Simulation summary

Formula & Symmetry & Functional & Mean distance from the Na site to its 6 nearest neighbours [Å] \\
\hline
sodium indium tungstate & P2 & PBEsol & 2.316 \\